DFT results

According to r²SCAN, Sc3Zr4TaN8 (R-3m) has an Im ε_inter at ħω = 0.5 eV of 119, an Im ε_inter at ħω = 0.75 eV of 33, an Im ε_inter at ħω = 1 eV of 12, an Im ε_inter at ħω = 1.25 eV of 5.3, an Im ε_inter at ħω = 1.5 eV of 2.7 and an Im ε_inter at ħω = 2 eV of 1.0.

According to r²SCAN, ThGe (Fm-3m) has an Im ε_inter at ħω = 0.5 eV of 39, an Im ε_inter at ħω = 0.75 eV of 30, an Im ε_inter at ħω = 1 eV of 28, an Im ε_inter at ħω = 1.25 eV of 22, an Im ε_inter at ħω = 1.5 eV of 18 and an Im ε_inter at ħω = 2 eV of 13.

According to r²SCAN, Pd3PtBi2 (Immm) has an Im ε_inter at ħω = 0.5 eV of 47, an Im ε_inter at ħω = 0.75 eV of 50, an Im ε_inter at ħω = 1 eV of 53, an Im ε_inter at ħω = 1.25 eV of 52, an Im ε_inter at ħω = 1.5 eV of 37 and an Im ε_inter at ħω = 2 eV of 27.

According to r²SCAN, Sc4PdPt3 (P4/mmm) has an Im ε_inter at ħω = 3 eV of 3.0 and an Im ε_inter at ħω = 5 eV of 19.

At the r²SCAN level, MnCo3 (Immm) shows an Im ε_inter at ħω = 0.5 eV of 44, an Im ε_inter at ħω = 0.75 eV of 27, an Im ε_inter at ħω = 1 eV of 22, an Im ε_inter at ħω = 1.25 eV of 19, an Im ε_inter at ħω = 1.5 eV of 20 and an Im ε_inter at ħω = 2 eV of 21.

According to r²SCAN+U+rVV10, TiF (R-3m) has an Im ε_inter at ħω = 0.5 eV of 9.6, an Im ε_inter at ħω = 0.75 eV of 6.7, an Im ε_inter at ħω = 1 eV of 5.4, an Im ε_inter at ħω = 1.25 eV of 4.8, an Im ε_inter at ħω = 1.5 eV of 5.3 and an Im ε_inter at ħω = 2 eV of 13.

According to r²SCAN+rVV10, Zr2TeSe2 (Immm) has an Im ε_inter at ħω = 0.5 eV of 18, an Im ε_inter at ħω = 0.75 eV of 8.2, an Im ε_inter at ħω = 1 eV of 5.8, an Im ε_inter at ħω = 1.25 eV of 3.1, an Im ε_inter at ħω = 1.5 eV of 3.2 and an Im ε_inter at ħω = 2 eV of 13.

According to r²SCAN, MgAg4 (C2/m) has an Im ε_inter at ħω = 0.5 eV of 82, an Im ε_inter at ħω = 0.75 eV of 21, an Im ε_inter at ħω = 1 eV of 8.4, an Im ε_inter at ħω = 1.25 eV of 4.4, an Im ε_inter at ħω = 1.5 eV of 2.7 and an Im ε_inter at ħω = 2 eV of 1.6.